Calculated properties

- H_O in the TiN(001)/a-Ta2O5/TiN(001) stack with 5.2 excess O per nm², 2.3 Å from the electrode's outer plane at interface 1, at a site bonded to 1 Ta + 1 Ti, 8.6×10¹³ per cm²: r2SCAN (remark: one site in one model; the defect moves or rebonds away from this site; includes a wider rearrangement of the stack; only its sign was checked against measurements) ΔSBH for electrons (positive = increase in effective work function) -0.14 eV
- clean monoclinic HfO2(-111) surface, band of the rock of CH3 bonded to Si (the 3rd highest in wavenumber of 3 such; one mode per cell) at the reacting site after the step SiMe3(NMe2) → SiMe3* + NMe2*, 1.3 nm² cell: PBEsol (remark: not checked against measurements; the product may have lower forms; rough, from few k-points) total in-plane IR intensity per cell (both components added) 0.5 km/mol
- α-cristobalite SiO2(101) with 4.9 single silanols per nm², reaction O-Mn(C5H5)* + N2H4 → O-Mn(NHNH2)* + CpH (co-reactant's ligand exchange; following O-H* + MnCp2 → O-Mn(C5H5)* + CpH; the grafted Mn is bonded to one O and one OH of the surface), 1.63 nm² cell: ωB97M-V//r²SCAN+rVV10 (remark: r2SCAN+rVV10 missed its lab check on barriers; the reference surface isn't in its lowest form) activation barrier relative to the adsorbed state 1.36 eV, relative energy of the transition state (zero = separated reactants) 0.29 eV
- 4H-SiC, N-N pair (N_i–N_C), on the quasi-cubic site of C, net spin 0 μB at charge +2 and 1 μB at charge +1: r2SCAN (remark: the pair isn't bound at some charges; such values missed their lab check) Franck–Condon energy E_FC in final charge state +2, from the ground-state geometry of initial charge state +1 0.40 eV, Huang–Rhys factor S for relaxation in charge state +2 from the geometry of charge state +1 5.5, effective vibrational energy ħΩ of the charge +2 state along the +2/+1 configuration coordinate 66 meV, Franck–Condon energy E_FC in final charge state +1, from the ground-state geometry of initial charge state +2 0.44 eV, Huang–Rhys factor S for relaxation in charge state +1 from the geometry of charge state +2 5.7, effective vibrational energy ħΩ of the charge +1 state along the +2/+1 configuration coordinate 71 meV
- bare CoSi2(111), ending in a Si-Co-Si trilayer, ordered monolayer of the carboxylic acid C5H10O2 (R-COOH → RCOO* + ½ H2, R = butyl), 4.1 molecules per nm², 2 per cell: r²SCAN+rVV10 on rev-vdW-DF2 geometries (remark: this kind of calculation missed its lab check; such changes were mostly too negative) work-function modification Δϕ due to the coating -2.82 eV
- the aqueous cleavage of the Ge-H bond of Ge(GeH3)3-H (a cluster model of germanium) by acid hydrolysis with H3O⁺, 3 further explicit waters, etchant at 1 mol/L, direct path with no adduct: ωB97M-V/SMD//B3LYP-D4 (remark: this method missed its lab check) Gibbs free energy of the reactant complex relative to the separated reactants at 25 °C 35.6 kJ/mol, G(TS) − ΣG(isolated reactants) at 25 °C for Ge–O formation and Ge–H scission with transfer of 2 H 143.2 kJ/mol, free energy of the product complex with respect to the isolated reactants at 25 °C 29.5 kJ/mol
- In on Si's site near the interface of amorphous SiO2 on amorphous InGaZnO4, 2.1 Å into the amorphous SiO2 from interface 2, at a site bonded to 4 O: HISS (remark: one site in one model; includes a wider rearrangement of the stack; involves a charge at which the stack's own anions bond to each other; not converged with the cell's size; the same calculation in HSE06 missed its lab check) defect level (+1/-1) above E_V of a-InGaZnO4 1.65 eV
- hydroxylated bixbyite In2O3(111) surface with 3.4 bridging OH groups per nm², surface O atom (bonded to In, and to Ti of the adsorbate; 0.6 Å above the adsorbate-free surface's top heavy atom) beside the adsorbed product of the step O-H* + Ti(OiPr)4 → O-Ti(OiPr)3* + iPrOH, coverage 0.56 per nm²: HSE06 ΔSCF on r²SCAN+rVV10 geometries (remark: its lab check passed, but had no case like this; the product may have lower forms) E_B(O 1s) (adsorbate-free surface E_vac = 0, calibrated to one experimental line) 534.45 eV, oxygen 1s core-electron binding energy shift (ΔCEBE) from the same level in the substrate 0.62 eV
- bare monoclinic ZrO2(-111), Ge atom (in Cl3Ge; bonded to 3 Cl, and to O of the surface) of reacted GeCl4 (split into Cl3Ge (on O and Zr) and Cl (on Zr)), coverage 0.75 per nm²: r²SCAN ΔSCF on r²SCAN+rVV10 geometries (remark: not checked against measurements; a 3p hole stands in for the 3d one; other products may be lower) Ge 3d5/2 XPS peak shift in binding energy, referenced to Ge with 4 bonded Cl neighbours in GeCl4 vapour -1.36 eV, Ge 3d5/2 XPS shift due to initial-state effects, relative to Ge with 4 bonded Cl neighbors in GeCl4 vapor -0.13 eV, screening contribution to the Ge 3d5/2 binding energy shift with respect to Ge bound to 4 Cl atoms in gaseous GeCl4 -1.23 eV
- h-BN, H-Mg pair (H_i–Mg_B), at the measured lattice, charge +1, spin 1/2, about C1 symmetry, nucleus: N with 3 B at 1.44 to 1.45 Å, 2.42 Å from the atom with the most spin: PBEsol on HSE06 geometries isotropic hyperfine parameter A_iso of ¹⁴N 4.79 MHz, axial part b of the ¹⁴N hyperfine interaction (A∥ = a_iso + 2b) 2.47 MHz, ¹⁴N NQCC 0.42 MHz, atomic spin population (Voronoi partitioning) 0.043 electrons
- surface reaction RhCl(PF3)2(ads) + Al(ads) → Rh(PF3)2(ads) + AlCl(ads) on Rh(211): harmonic transition-state theory on RPBE//rev-vdW-DF2 (remark: the barrier may be far too high, as the path may not begin at the reactant's lowest pose; the path may not begin at the reactant's pose; further bonds break past the saddle) common logarithm of the rate constant of the back reaction in s⁻¹ per site, at 300 °C and unit coverages -2.8
- beta-Si3N4 (P63/m), Hf on Si's site next to P on Si's site, charge 0, spin 1/2, about C1 symmetry, nucleus: Si with 4 N at 1.72 to 1.78 Å, 2.88 Å from the atom with the most spin: PBEsol on HSE06 geometries (remark: this charge is never the stable one; the isotropic part lacks core polarization) Si-29 contact hyperfine constant -17.1 MHz, ²⁹Si anisotropic hyperfine parameter b (with A∥ = a + 2b) -10.4 MHz
- diffusion of the pair of substitutional As and a vacancy on Si sites along the (103)[010] symmetric tilt grain boundary in C11b MoSi2: RPBE (remark: not checked against measurements) segregation energy relative to the same defect in bulk MoSi2 (negative = favourable) -1.28 eV
- Ru at the coherent interface of Ir(111) with Ru(0001), one solute atom per 0.77 nm², matched at 1:1 surface cells, rotated by 0°, Ru strained by 0.5% and 0.5%: r2SCAN (remark: not checked against measurements; an idealized interface, with no sites tried inside the Ru; the conductor would break within itself first) impurity segregation energy at the cleaved Ru surface with respect to a substitutional site in the Ir bulk (negative values favour segregation) 1.48 eV
- AlN (F-43m), in shear on (111) along [1-10], other stresses relaxed: r2SCAN shear-induced dilatation at 21% shear strain -2.1 %, shear-induced dilatation at 24.5% shear strain -2.9 %, shear-induced dilatation at 28% shear strain -3.9 %, shear-induced dilatation at 30.2% shear strain -4.7 %, shear-induced dilatation at 31.5% shear strain -5.1 %, shear-induced dilatation at 33.2% shear strain -5.8 %
- isolated Fe atom adsorbed at the B-type ledge of Pd(111) (triangular microfacet geometry): transition-state theory on RPBE with PBEsol's prefactor (remark: the same calculation in r2SCAN+rVV10 missed its lab check on barriers; the adatom is metastable, as it's lower once it enters or rearranges the surface; the slab's magnetism may be an artefact) hopping rate per path for step descent at 25 °C 3.6 s⁻¹, hopping rate per path for step descent at 100 °C 910 s⁻¹, hopping rate per path for step descent at 250 °C 490000 s⁻¹, hopping rate per path for step descent at 400 °C 1.6e+07 s⁻¹